Simulation summary

La<sub>2</sub>Rh<sub>2</sub>AlSi [P4mm] | TM | density of states within about 0.2 eV of the Fermi level: 0.451 states/eV per atom
BaGeAs<sub>2</sub>O<sub>8</sub> [C2/m], (001)-plane biaxial strain: -0.5% | SevenNet-l3i5+D3(BJ) (machine-learned potential) (remark: without LO-TO splitting) | highest zone-center phonon frequency: 884 cm-1
AuAsTe<sub>4</sub> [C2/m], uniaxial strain ∥ [100]: +0.75% | DFT-HSE06 | density of states within about 0.2 eV of the Fermi level: 0.477 states/eV per atom
WMoSi [Pmmn] | DFT-HSE06 | density of states within about 0.2 eV of the Fermi level: 0.286 states/eV per atom
In2Ga2Sb3As [P4mm] | DFT-r2SCAN | volume: 25.5 Å³/atom
ordered MgS0.2Se0.2Te0.6 [R3m], uniaxially strained by -1.6% along [0001] | evGW0@r²SCAN | calculated band gap: 3.33 eV
Al<sub>4</sub>N<sub>3</sub>P [Cm] | DFT-r2SCAN | formation energy: -1.11 eV/atom
InGa<sub>2</sub>SbN<sub>4</sub> [R3m] | SevenNet-l3i5 (machine-learned potential) (remark: without LO-TO splitting) | highest zone-center phonon frequency: 627 cm-1